formula	symmetry	theory	result
Y12Cu5Bi	Immm	r2SCAN	net magnetization 0.023 T; spin polarization at the Fermi level -2 %
Co15Cr2Sc2	R-3m	r2SCAN	absolute value of eQV_zz/h at the chromium nucleus 17.0 MHz; highest NQR transition frequency for Cr 8.50 MHz
YNbNi	Pmmn	r2SCAN	average Y Bader charge 1.45 e; average Nb Bader charge 0.19 e; average Ni Bader charge -1.65 e
BaBiClO6Se2	Cmc21	r2SCAN	average Ba Bader charge 1.67 e; average Bi Bader charge 2.05 e; average Se Bader charge 2.05 e; average Cl Bader charge -0.78 e; average O Bader charge -1.17 e
Y7Au2S2	Imm2	r2SCAN	net spin moment μ_S from a spin-orbit calculation 3.05 μB per formula unit
CaSr3Zn8	R3m	r2SCAN	L* 87; CIELAB a* 6; b* coordinate in CIELAB colour space 3; C* value in CIELAB color space 7
LiNp2Rb3S6	C2/m	r2SCAN+rVV10 shifted to the HSE06 gap	n(0) 2.15; ion-clamped dielectric constant 4.64; refractive index at 589 nm 2.28; zero-frequency electronic birefringence Δn(0) 0.146; optical birefringence at 589 nm 0.239; direct absorption onset at α = 1 μm⁻¹ 2.53 eV
Hg2Os2O7	Fd-3m	r2SCAN	N_5d(E_F) of Hg in states/(eV·Hg atom) 0.015; N_5d(E_F) of Os in states/(eV·Os atom) 0.28; N_2p(E_F) of O in states/(eV·O atom) 0.080
K3O6Rb2Ru	C2/m	HSE06	max abs(m) in Ru atomic spheres 0.48 μB; max abs(m) in O atomic spheres 0.15 μB
ScZnIn2	Cmcm	r2SCAN	number of electrons in occupied 5p states per In atom 2.5; centre of gravity of the occupied In 5p states with respect to the Fermi energy -3.30 eV
BaCuFTe	P4/nmm	r2SCAN	electric field gradient V_zz at Ba 2.84 ×10²¹ V/m²; Ba quadrupolar asymmetry parameter η_Q 0.00; absolute value of eQV_zz/h at the barium nucleus 16.2 MHz; highest NQR transition frequency for Ba 8.11 MHz; electric field gradient V_zz at Cu 0.078 ×10²¹ V/m²; Cu quadrupolar asymmetry parameter η_Q 0.00
CaFe3Si2	P63/mmc	r2SCAN	compression modulus 96 GPa
As5Y4Zr	I4/m	r2SCAN	volume 24 Å3/atom
NiPd6Sn	P4/mmm	r2SCAN	average QTAIM atomic volume of Ni 11.4 Å³; average QTAIM atomic volume of Pd 15.7 Å³; average QTAIM atomic volume of Sn 15.2 Å³
AlHf2Sn	P21/m	r2SCAN	unscreened Drude plasma energy 3.53 eV; lowest unscreened intraband plasma energy over electric-field directions 2.86 eV; energy of the lowest-lying plasmon 16.61 eV; solar energy absorption of an opaque layer 49 %; T_vis of a 10 nm film 26 %; spectral extent of optical hyperbolicity 0.00 eV
La2Mg9Y	R-3m	r2SCAN	stiffness coefficient c11 58.2 GPa; stiffness coefficient c12 31.0 GPa; stiffness coefficient c13 24.3 GPa; stiffness coefficient c33 75.7 GPa; stiffness coefficient c44 22.4 GPa; stiffness coefficient c14 1.7 GPa